We ran ωB97M-V//ωB97X-D3(BJ) on the gas-phase dissociation HiPr-amd⁺ → iPr-amd⁺ (rearranged) + H (parent molecule: N,N'-diisopropylacetamidine) (remark: not checked against measurements) and found that its energy change on dissociation at 0 K is 1.97 eV. We ran PBEsol + transition-state theory with r²SCAN vibrations on Si on Pd's site paired with one Pd vacancy in Pd2Si (dipalladium silicide) [P-62m] (remark: the same calculation in r2SCAN missed its lab check on diffusion in compounds; its lowest form is 2 × Pd vacancy plus Si interstitial; the vibrations may not be converged with the k-points; a lower path may exist; the crystal distorts easily, so it may depend on the cell; may be far off, as the crystal is nearly unstable) and found that its log10 of the defect diffusivity in the basal plane in cm²/s at 300 °C is -12.3. When an O atom (bonded to 4 In; 3.02 Å from the defect) (the lower in coupling of 2 such) at an O vacancy (charge +2; the missing O was bonded to 4 In; nearest metals In at 2.1 Å, In at 2.3 Å, In at 2.7 Å, In at 2.9 Å and In at 3.2 Å) in non-crystalline In–Ga–Zn oxide with [In]:[Ga]:[Zn] = 10:1:1 is calculated with LAK on r²SCAN geometries (remark: such values missed their lab check; a learned potential made the glass), the ¹⁷O quadrupole coupling constant (C_Q) is -2.34 MHz. We ran B2GP-PLYP-D3(BJ)//ωB97X-D3(BJ) on the gas-phase dissociative ionization e⁻ + Sc(OH)2 → Sc(OH)⁺ + OH + 2 e⁻ (remark: not checked against measurements) and found that its thermochemical threshold at 0 K is 11.51 eV. We ran rev-vdW-DF2//r²SCAN+rVV10 on anatase TiO2(101) following replacement of oxygen by bromine on the bare surface, 0.9 O/nm² removed and 2 Br added per O (simulation cell with a 1.16 nm² cross-section parallel to the surface) and found that its E_vac(modified) − E_vac(unmodified), each relative to the potential deep in the slab is 0.42 eV. When gaseous Zn(OSiMe3) (name: (trimethylsiloxo)zinc) is calculated with binary-encounter-Bethe (BEB) theory on Hartree-Fock orbitals with an ωB97M-V threshold (remark: not checked against measurements), the σ_max (total electron-impact ionization) is 16.0 Å² and the electron energy at the ionization cross section maximum is 76 eV. We ran r²SCAN-D4//ωB97X-D3(BJ) on the gas-phase dissociative ionization e⁻ + SnCl2I → SnClI + Cl⁺ + 2 e⁻ (remark: not checked against measurements) and found that its thermochemical threshold at 0 K is 15.19 eV. We ran harmonic transition-state theory on rev-vdW-DF2 on the elementary step *Al(CH3CH(CH2)CH3)Cl → *Al(CH3CH(CH2)CH3) + *Cl on the Al termination of γ-TiAl(110) (remark: this method missed its lab check on barriers) and found that its log10(kf/s⁻¹) at 200 °C is 10.7, its log10(kf/s⁻¹) at 300 °C is 11.0, its log10(kf/s⁻¹) at 400 °C is 11.2 and its log10 of the reverse rate constant in s⁻¹ at 300 °C, per site at unit coverages is 12.1. We ran r²SCAN on r²SCAN+rVV10 geometries on reacted XeF2 (split into Xe (on Hf) and 2 × F (on Hf)) on surface-hydroxylated m-HfO2(-111) (2.3 OH_t and 2.3 OH_br per nm²) (areal coverage of 0.76 per square nanometer) (remark: other products may be lower) and found that its ΔE_vac relative to the adsorbate-free surface is 0.20 eV. We ran LAK on r²SCAN geometries on an O atom (bonded to 2 In and 1 Ga; 3.13 Å from the defect) at an O vacancy holding two H (charge 0; as two H on metals; the missing O was bonded to 1 In, 1 Ga and 1 Zn; nearest metals Ga at 1.8 Å, Zn at 2.2 Å, In at 2.3 Å, Zn at 2.8 Å and Ga at 3.6 Å) in amorphous InGaZnO4 (remark: such values missed their lab check; a learned potential made the glass; includes a lasting rearrangement of the glass) and found that its ¹⁷O quadrupole coupling constant (C_Q) is 6.04 MHz. When Al on Ru's site at the I1 stacking fault on (0001) in Ru [P63/mmc] is calculated with RPBE on r²SCAN geometries (remark: not checked against measurements; the reference site may not be converged), the ΔE_seg (site adjacent to the fault plane, nearest position, negative = segregation favored) is -0.239 eV. We ran B3LYP-D4/C-PCM on aqueous GeH(GeH3)(SiH3)-GeH3 (before any attack on the bond shown by the dash) and found that its length of the Ge–Ge bond to the leaving group is 2.439 Å. We ran rev-vdW-DF2 on Ru in place of one Zr atom 4.6 Å below the Si-terminated ZrSi2(021) surface (axes c < a < b) (remark: this method missed its lab check on pure metals) and found that its formation energy of substitutional Ru on the Zr site (referenced to the elemental solids) is 2.69 eV. When tetragonal (P42/nmc) HfO2 with Gd on 12.5% of the cation sites, Si on 6.25% of the cation sites and compensating vacancies on 3.12% of the O sites (stress-free, one quasi-random Hf26Gd4Si2O62 cell) is calculated with HSE06 (remark: not checked against measurements; the tetragonal cell is distorted, and is tetragonal only on average), the average ion-clamped dielectric constant ε∞ is 4.24. When a layer of PhEt(ads) on Mo(111) (1.2 nm² cell, PhEt: ethylbenzene) is calculated with r²SCAN+rVV10//rev-vdW-DF2 (remark: not checked against measurements), the mean energy of adsorption per adsorbed species at 0.8 nm⁻² (more negative = stronger binding, zero = unbound) is -2.38 eV, the mean energy of adsorption per adsorbed species at 1.7 nm⁻² (more negative = stronger binding, zero = unbound) is -2.23 eV, the mean energy of adsorption per adsorbed species at 2.5 nm⁻² (more negative = stronger binding, zero = unbound) is -2.09 eV and the mean energy of adsorption per adsorbed species at 3.3 nm⁻² (more negative = stronger binding, zero = unbound) is -1.54 eV. When an O atom (bonded to 2 Ga and 1 Zn; 3.03 Å from the defect) at interstitial H (charge +1; as a hydroxyl; nearest metals Ga at 2.4 Å, Ga at 2.6 Å, In at 2.6 Å, Ga at 2.8 Å and Ga at 2.9 Å) in non-crystalline In–Ga–Zn oxide with [In]:[Ga]:[Zn] = 1:4:1 is calculated with HSE06 on r²SCAN geometries (remark: such values missed their lab check; a learned potential made the glass; includes a lasting rearrangement of the glass; the sign means little, as η is near 1), the ¹⁷O quadrupole coupling constant (C_Q) is 4.53 MHz. We ran B2GP-PLYP-D3(BJ)//ωB97X-D3(BJ) on the gas-phase dissociative electron attachment e⁻ + SiMeI2 → SiI2⁻ + CH3 (remark: not checked against measurements) and found that its thermochemical threshold at 0 K is 0.37 eV. We ran rev-vdW-DF2 on AlHCl* dissociation to AlCl* + H* at the (111) surface of rhodium and found that its breaking Al-H bond distance at the TS is 2.38 Å, its transition-state imaginary-mode wavenumber with immobile slab atoms, sign dropped is 307 cm⁻¹, its transition-state net Bader charge of the adsorbate is 1.07 e and its ZPVE correction to the forward barrier height is -0.03 eV. When gaseous Ru(Me-amd) (name: (N,N'-dimethylacetamidinato)ruthenium) is calculated with ωB97M-V//ωB97X-D3(BJ) (remark: not checked against measurements; a ground state's spin is unsure; not a one-electron transition, so may not be a spectrum's first strong band), the vertical IP is 6.29 eV. We ran HSE06 on an O vacancy near the interface of orthorhombic Hf0.5Zr0.5O2(100) on amorphous SiO2 (1.8 Å into the orthorhombic Hf0.5Zr0.5O2 from interface 2, at a site bonded to 1 Hf + 2 Zr, Fermi level at the VBM of orthorhombic Hf0.5Zr0.5O2, against O2 molecules) (remark: one site in one model; not checked against measurements) and found that its ΔEf, charge state +1 is 2.38 eV, its ΔEf, charge state 0 is 6.41 eV, its ΔEf, charge state -1 is 11.42 eV and its ΔEf, charge state -2 is 16.33 eV. When the cleavage of the Sn–O bond by aqueous F⁻ in the Sn(OH)3-OSn(OH)3 cluster model of SnO2 (microsolvated by 4 extra waters, 1 mol/L etchant, metal binds the entering ligand first) is calculated with r²SCAN-D4/SMD//B3LYP-D4 (remark: this method missed its lab check; the metal has fewer neighbors than in many solids, so may react far more easily than its film; the metal may hold too few waters; ωB97M-V's barriers on metals are below measured ones; forms with a further bridge, which can be much lower, were left out), the effective activation Gibbs energy at 25 °C (maximum rise above the lowest preceding minimum, reactants included) is 50.4 kJ mol⁻¹ and the log10 of the pseudo-first-order Eyring rate constant per bond in s⁻¹ at 25 °C and 1 mol/L etchant is 4.0. We ran B3LYP-D4/C-PCM on TS1 for Ga–N cleavage by HCl in the GaN cluster model Ga(OH)2(H2O)-NH2 in aqueous solution (3 further explicit waters, etchant at 1 mol/L, its parts already together, a path on which the metal first binds the new group; at this point: Ga-Cl forms) and found that its gallium–nitrogen separation along the bond to the leaving group is 2.020 Å, its unsigned wavenumber of the imaginary mode is 72 cm⁻¹, its bond-forming Ga–Cl distance is 2.982 Å and its ∠(forming bond, bond to LG) is 176 °. We ran PBEsol on polar orthorhombic (Pca21) ZrO2 with In on 3.12% of the cation sites and Ta on 3.12% of the cation sites (stress-free, one quasi-random Zr30InTaO64 cell, uniform polarization reversal with oxygen crossing the cation planes, through Pbcm) (remark: not checked against measurements) and found that its polarization reversal barrier is 135.1 meV per formula unit, its ΔE(reversed − initial), same dopant site occupancy is -0.2 meV per formula unit and its spontaneous polarization Ps (half the switched charge along c) is 66.6 μC cm⁻². We ran transition-state theory with Eckart tunneling on PW6B95-D3(BJ)//ωB97X-D3(BJ) on the gas-phase ligand exchange MoCl5 + SiH3N(CH3)2 → Mo(N(CH3)2)Cl4 + SiH3Cl (remark: not checked against measurements; overstated, as the saddle lies below the reactants) and found that its log10 k_HPL at 100 °C (k in cm³/molecule/s) is -17.2, its log10 k_HPL at 200 °C (k in cm³/molecule/s) is -17.1, its log10 k_HPL at 300 °C (k in cm³/molecule/s) is -17.0 and its log10 k_HPL at 400 °C (k in cm³/molecule/s) is -16.9. We ran optB88-vdW//rev-vdW-DF2 on an atomic H adlayer on Si-terminated HfSi(210) (b < c < a) (1.07 nm² of surface per periodic cell) (remark: not checked against measurements) and found that its average formation energy per adsorbate at a coverage of 0.9 nm⁻², relative to gas-phase H2 is -0.21 eV, its average formation energy per adsorbate at a coverage of 3.7 nm⁻², relative to gas-phase H2 is -0.21 eV, its average formation energy per adsorbate at a coverage of 5.6 nm⁻², relative to gas-phase H2 is -0.21 eV, its average formation energy per adsorbate at a coverage of 7.5 nm⁻², relative to gas-phase H2 is -0.19 eV, its average formation energy per adsorbate at a coverage of 13.1 nm⁻², relative to gas-phase H2 is -0.15 eV and its average formation energy per adsorbate at a coverage of 15.0 nm⁻², relative to gas-phase H2 is -0.15 eV. When the reaction [C4H9O3P]H* + Hf(OtBu)4 → [C4H9O3P]Hf(OtBu)3* + tBuOH (Hf(OtBu)4 = tetrakis(tert-butoxo)hafnium) at a full inhibitor layer of butylphosphonic acid (bound by BuPO3H2 → PC4H10O3* + ½ H2; 5.4 per nm²), less one molecule per cell, on Cu(111) (clean surface) (surface cell area 1.48 nm², p = 10 Pa) is calculated with transition-state theory on r²SCAN+rVV10 (remark: not checked against measurements; a chelated product may be lower; a higher saddle may lie on the way; a product has no bond to the surface, and might desorb; an unconfirmed saddle; the reference layer relaxed to a lower form; with estimated vibrations), the log10(k_−1/s⁻¹) for the reverse step at 250 °C is -1.0. When SiBrI on Si-terminated tetragonal WSi2(112) is calculated with RPBE//rev-vdW-DF2 (remark: the same calculation in rev-vdW-DF2 missed its lab check), the formation energy relative to HBr(g), SiH4(g), HI(g) and H2(g) is -1.58 eV. We ran HSE06 on r²SCAN+rVV10 geometries on wurtzite-type ZnO with calcium substituted on 8.33% of the cation sites (film orientation (0001), +3% biaxial strain, Zn44Ca4O48 simulation cell, one quasi-random structure) (remark: this method missed its lab check) and found that its calculated Eg (counting any defect levels) is 2.79 eV. When the Hf-O bond-breaking step in the wet etch of HfF3-OSi(OH)3 (cluster model of Hf silicate) by aqueous H2O2 (O-O bond retained) (microsolvated by 3 extra waters, 1 mol/L etchant, metal binds the entering ligand first) is calculated with ωB97M-V/C-PCM//B3LYP-D4 (remark: this method missed its lab check; the change with temperature is unreliable; the metal has fewer neighbors than in many solids, so may react far more easily than its film; the metal may hold too few waters; ωB97M-V's barriers on metals are below measured ones; forms with a further bridge, which can be much lower, were left out), the log10 of the pseudo-first-order Eyring rate constant per bond in s⁻¹ at 80 °C and 1 mol/L etchant is 1.8. When MoCl5 precursor or reactant on an unpassivated α-Al2O3(0001) surface (coverage 0.73 per nm², reacted: split into MoCl4 (on Al and O) and Cl (on Al), 1 Mo-Cl bond opened) is calculated with RPBE-D3//r²SCAN+rVV10 (remark: not checked against measurements; other products may be lower), the ΔE_ads, reactive, from the gas phase (exothermic < 0) is -2.94 eV. When the (111) surface of RuSi (ruthenium monosilicide) [Pm-3m] (Ru atom 1.61 Å below the topmost atom on the Ru-terminated side of a relaxed 16.8 Å thick (1×1) slab, other side Si-terminated, cleaved between planes 0.84 Å apart) is calculated with r2SCAN, the vertical shift from the bulk lattice site (positive towards the vacuum) is -0.12 Å, the in-plane displacement from the bulk position is 0.00 Å, the Bader charge is -0.76 e and the shortest Ru-Si interatomic distance is 2.379 Å. When an isolated system of one neutral vanadium atom and one neutral rhodium atom (lowest potential curve found, separated-atom asymptote set to zero) is calculated with scalar-relativistic LDA (remark: not checked against measurements), the interaction energy at a separation of 0.6 Å is 961.9 eV, the interaction energy at a separation of 0.7 Å is 527.7 eV, the interaction energy at a separation of 0.8 Å is 294.8 eV, the interaction energy at a separation of 0.9 Å is 169.8 eV, the interaction energy at a separation of 1 Å is 99.23 eV and the interaction energy at a separation of 1.1 Å is 56.96 eV.